First-principles data

formula	system	theory	remark	result
CH3CH(CH2)NCHCHNCH(CH3)CH3 adsorbate on Ni-terminated δ-Ni2Si(100) (lattice axes b < a < c)	-	rev-vdW-DF2	this method missed its lab check	formation energy (against CH4(g), NH3(g) and H2(g)) 6.65 eV
one Li adatom on defective free-standing monolayer 1T-PtSe2 (one Pt vacancy)	at the transition state for passing through	r2SCAN+rVV10	-	deformation energy of the sheet 0.98 eV